First-principles data

Within r²SCAN, with independent particles, Sc5SbSe4 (Immm) is found to have a thin-film extinction coefficient (k) at λ = 365 nm of 1.25 and a real part of the film's complex refractive index at 365 nm of 2.33. Within r²SCAN, a (100)-oriented surface of Sc5MgIn2 (Amm2) is found to have a surface energy per unit area of 1.1 J/m^2.